Computed values

Compound & Case & Functional & Remark & Result \\
\hline
bare (0001)-oriented ruthenium surface & Cl atom (in ClMoO2; bonded to Mo) of the adsorbed product of the step MoO2Cl2 → MoO2Cl* + Cl*, coverage 0.99 per nm² & RPBE ΔSCF on r2SCAN+rVV10 geometries & not checked against measurements; the product may have lower forms & Cl 2p3/2 XPS chemical shift referenced to Cl bonded to Mo in the free MoO$_2$Cl$_2$ molecule after addition of the adsorbate-free surface's work function -3.08 eV \\
H/Si(001)-(2×1) & reaction AsH3(g) + H* → AsH2* + H2(g) (exchange with a surface group; the two bonds swap partners) at a surface Ge atom next to Si, 2.36 nm² cell & HSE06-D3(BJ)//r2SCAN+rVV10 & not checked against measurements & ΔE$_{ads}$ before reaction (negative if bound) -0.29 eV; overall reaction energy, from separated reactants to separated products -0.60 eV; product-complex energy relative to the separated reactants (products adsorbed, not yet desorbed) -0.66 eV; ΔE$_{des}$ of the gaseous product 0.06 eV \\
the reaction Ir(cyclo[CCH2CH2CHCHCH2CH2CH])(MeCp)* → Ir(MeCp)* + cyclo[CCH2CH2CHCHCH2CH2CH]* on Ir(211) & - & r2SCAN+rVV10//rev-vdW-DF2 & this method puts whole depositions too far uphill & reaction energy for separately adsorbed reactants and products -0.48 eV \\
polar orthorhombic (Pca21) Hf0.5Zr0.5O2 with Al on 6.25% of the cation sites, Ge on 3.12% of the cation sites and compensating vacancies on 1.56% of the O sites & stress-free, one quasi-random Zr15Hf14Al2GeO63 cell, single domain, axis 1 the long one and 3 along the polarization as counted from fluorite & r2SCAN+rVV10 & - & frozen-ion piezoelectric stress coefficient e33 0.52 C/m2; e33 (internal-strain contribution) -2.19 C/m2; elastic stiffness coefficient C33, clamped-ion contribution 452 GPa \\
OH-terminated amorphous SiO$_2$ (4.1 OH nm⁻²) & reaction O-H* + AlMe2(OiPr) → O-AlMe(OiPr)* + CH4 (AlMe2(OiPr) = isopropoxodimethylaluminium) at a full inhibitor layer of acetic acid (bound by AcOH + OH* → C2H3O2* + H2O; 3.4 per nm²), 1.45 nm² cell, gas at 10 Pa & transition-state theory on r2SCAN+rVV10 & not checked against measurements; an unconfirmed saddle; one patch of a glass that a learned potential made; the slab has a lower form; with estimated vibrations & base-10 logarithm of the Arrhenius A factor for reaction from the adsorbed precursor state in s⁻¹ at 250 °C 13.8; log10(k/s⁻¹) from the adsorbed state at 250 °C 3.2 \\
amorphous InGaZnO$_4$ cooled from the melt at 270 K/ps & O atom (bonded to 1 In, 2 Ga and 1 Zn; 2.65 Å from the defect) at an O vacancy (charge 0; the missing O was bonded to 2 In and 2 Zn; nearest metals Zn at 1.5 Å, Zn at 1.9 Å, In at 1.9 Å, In at 2.4 Å and Ga at 3.5 Å) & HSE06 on r2SCAN geometries & such values missed their lab check; a learned potential made the glass & ¹⁷O QCC (C_Q) 2.37 MHz \\
Sn(NMe2)4 adsorbed on hydroxylated bixbyite Y2O3(111), with 3.1 bridging OH per nm² & coverage 0.52 per nm², intact & ωB97M-V//r2SCAN+rVV10 & not checked against measurements & ΔE$_{ads}$ (negative means binding) -2.30 eV \\
Mo(NH)(CO)* → Mo(NH)* + CO* on the Mo/N-terminated β-Mo$_2$N(001) surface & - & optB88-vdW//rev-vdW-DF2 & this method puts whole depositions too far uphill; the program warned about an electronic state & reaction energy for separately adsorbed reactants and products 0.50 eV \\